Simulation summary

Within rev-vdW-DF2, Si$_2$H$_6$* dissociation to 2 SiH$_3$* on the Si termination of TaSi$_2$(10$\bar{1}$2) (remark: not checked against measurements; an adsorbate has partly split) is found to have a reaction energy with each species adsorbed separately of -0.48 eV.